DFT results

We ran LAK on r2SCAN geometries on an O atom (bonded to 2 In and 1 Ga; 3.41 Å from the defect) at interstitial H (charge -1; as a hydroxyl; nearest metals Ga at 2.4 Å, In at 2.5 Å, Zn at 2.5 Å, In at 2.8 Å and In at 2.8 Å) in amorphous InGaZnO4 generated with a cooling rate of 270 K/ps (remark: such values missed their lab check; a learned potential made the glass; metals trap two of the electrons, and in HSE06 such forms are almost never as stable as charge +1; includes a lasting rearrangement of the glass) and found that its quadrupole coupling C_Q of ¹⁷O is 4.25 MHz.